Calculated properties

Crystal, Case, Functional, Shortest O(adsorbate)-Cu(surface) bond length [Å]
OH on clean Cu(100), "coverage 0.99 × 10¹⁴ cm⁻², molecular state", vdW-DF2, 2.25